With r2SCAN+rVV10, we obtain for a sheet of PtSn2V2Se10 (Cm) (1 layer) (remark: not the ground state) a cleaving energy of 0.32 J/m^2.

With HSE06+D3, we obtain for a freestanding sheet of Ga2TeSe (Pnma) (2 layers) a cleaving energy of 0.18 J/m^2.